Calculated properties

With binary-encounter-Bethe (BEB) theory on G0W0 levels//ωB97X-D3(BJ), we obtain for gaseous ZnCl2(NH3) (name: amminedichlorozinc) (remark: not checked against measurements) a total electron ionization cross section at 12 eV of 0.441 Å², a total electron ionization cross section at 15 eV of 2.20 Å², a total electron ionization cross section at 20 eV of 4.88 Å², a total electron ionization cross section at 30 eV of 8.76 Å², a total electron ionization cross section at 50 eV of 12.0 Å² and a total electron ionization cross section at 70 eV of 12.8 Å².
With PBE0-D3(BJ)/SMD//B3LYP-D4, we obtain for the aqueous cleavage of the Si-H bond of SiF3-H by HF with H3O⁺ (3 further explicit waters, etchant at 1 mol/L, its parts already together, associative path) (remark: this method missed its lab check) a G(reactant complex) − G(separated reactants) at 25 °C of 31.5 kJ/mol, a Gibbs energy of the first transition state relative to the separated reactants (Si-F forms, Si-O forms and H transfer, 25 °C) of 72.5 kJ/mol, a Gibbs free energy of the intermediate (adduct) relative to the separated reactants at 25 °C of 62.3 kJ/mol, a G_rel of the second TS (Si–H bond rupture with H transfer, 25 °C, zero at the isolated reactants) of 79.5 kJ/mol and a ΔG of the product complex vs. separated reactants (25 °C) of -35.1 kJ/mol.